Calculated properties

When the Co-Pd-Ni compound Co2PdNi2 (C2/m, #12) is calculated with DFT (PBEsol) (remark: without LO-TO splitting), the top zone-centre optical mode is 262 cm^-1.

We ran DFT (PBEsol) on Al2 Cu2 S3 Se1 (C2, #5) ([010] axis strained uniaxially by +1%) (remark: without LO-TO splitting) and found that its top zone-centre optical mode is 428 cm^-1.

When hafnium niobium carbide (HfNbC) (R3m, #160) is calculated with DFT (PBEsol) (remark: without LO-TO splitting), the top zone-centre optical mode is 640 cm^-1.

When Bi1 Sb3 Se2 Te4 (R3m, #160) is calculated with r2SCAN+D3(BJ) (remark: without LO-TO splitting), the top zone-centre optical mode is 183 cm^-1.

We ran hybrid DFT (HSE06) on NaCl-type SnSb (remark: without LO-TO splitting) and found that its top zone-centre optical mode is 67 cm^-1.

When the Hf-Au-In-Ga compound Hf4Au4InGa3 (P-43m, #215) (at 1 GPa) is calculated with hybrid DFT (HSE06) (remark: without LO-TO splitting), the top zone-centre optical mode is 196 cm^-1.

When Al3 Cu1 P2 Se2 (P-4m2, #115) is calculated with DFT (r2SCAN) (remark: without LO-TO splitting), the top zone-centre optical mode is 454 cm^-1.

When sodium telluride (Na2Te5) (C2/m, #12) is calculated with DFT (PBEsol) (remark: without LO-TO splitting), the top zone-centre optical mode is 145 cm^-1.